DFT results

DFT-r2SCAN gives LiSc3Cu8 (R3m, rhombohedral) a density ρ of 6.27 g/cm^3, an energy above the lowest-energy combination of other phases of 21 meV per atom, a cohesive energy Ec of 3.93 eV atom⁻¹ and a density of states at the Fermi energy of 0.69 per eV per atom.